Simulation summary

Q: What does r2SCAN meta-GGA give for F on O's site next to Si on Zr's site in monoclinic ZrO2 [P21/c] (charge +1, on the O site with 3 Zr at 2.05 to 2.16 Å)?
A: The Bader effective charge of an individual Zr atom at a distance of 3.1 Å from the defect center is 2.67 e, the Bader effective charge of an individual Zr atom at a distance of 3.2 Å from the defect center is 2.68 e, the Bader effective charge of an individual O atom at a distance of 3.2 Å from the defect center is -1.36 e, the Bader effective charge of an individual Zr atom at a distance of 3.3 Å from the defect center is 2.66 e, the Bader effective charge of an individual O atom at a distance of 3.4 Å from the defect center is -1.30 e and the Bader effective charge of an individual O atom at a distance of 3.7 Å from the defect center is -1.35 e.